[DFT-r2SCAN] Si₂GeC₃ (space group Cm), Cm-ordered, unlike-pair fraction 50%: V/N = 10.8 Å³ per atom
[BEEF-vdW] Ni₃Au₂Ga₂ (space group R3̄m): V/N = 14.7 Å³ per atom
[r2SCANh] Li₃NbS₂Se₂ (space group Cmm2), (100)-plane biaxial strain: -1.6%: calculated direct band gap = 3.728 eV
[Tersoff (force field)] 21R-SiC (space group R3m), +6.75% shear strain between [1-100] and [11-20]: E(ε) − E(0) = 26.46 meV atom⁻¹, shearing stress = 12.04 GPa
[DFT-HSE06] cesium hexafluorobromate (space group R3̄m): calculated direct band gap = 5.196 eV
[vdW-DF3-opt2] SnGe₅Si₂ (space group Pmm2): density of states within about 0.2 eV of the Fermi energy = 0.016 states/eV per atom
[PET-OMat-S (machine-learned potential)] RuIr7 (space group Fm-3m): polycrystalline longitudinal sound velocity = 5.441 km s⁻¹, isotropic aggregate VS = 3.217 km s⁻¹, Debye temperature (elastic) = 436.1 K
[DFT-PBEsol] PAt₃ (space group R3̄), (0001)-plane biaxial strain: +1.5%: calculated direct band gap = 1.373 eV